Simulation summary

ordered Al0.8In0.2P0.6Sb0.4 (Cm) by r²SCAN → ΔH_mix relative to In5P3Sb2 (Cm) and Al5P3Sb2 (Cm) 12.28 meV/atom